DFT results

| compound | space group | system | theory | remark | vacuum work function [eV] |
|---|---|---|---|---|---|
| L10 NiFe | P4/mmm | (101) surface, 6.2 Å film | revPBE | - | 4.70 |
| monoclinic SnHfSe2Te2 | No. 6 | free-standing 2D crystal, 2 layers | rev-vdW-DF2 | doubtful | 5.54 |